Computed values

Q: What does r2SCAN+rVV10 and HSE06 give for C2H8Cl2MnN4O2 in Iba2?
A: The highest polar longitudinal frequency is 3642 cm-1.

Task: estimate the r2SCAN and r2SCAN+rVV10 result for Sb2Se3 in P2_1/c.
Answer: highest polar longitudinal frequency 233 cm-1

Task: estimate the r2SCAN+U and HSE06 result for Na14Mn2O9 in P-3.
Answer: highest polar longitudinal frequency 506 cm-1

Q: What does r2SCAN+U and HSE06 give for ZnMnO(AsO4) in Pnma?
A: The highest polar longitudinal frequency is 946 cm-1.